DFT results

We ran DD-PBE0 on HSE06 geometries on the S_{N}-V_{N} associate in wurtzite GaN (P63mc) (charge +1, spin 1/2, about C1 symmetry, nucleus: Ga with 3 N at 1.93 to 1.95 Å, with the most spin) (remark: the isotropic part lacks core polarization) and found that its isotropic ⁶⁹Ga hyperfine coupling a is 633 MHz and its axial ⁶⁹Ga hyperfine coupling b (A∥ = a + 2b) is 34.7 MHz.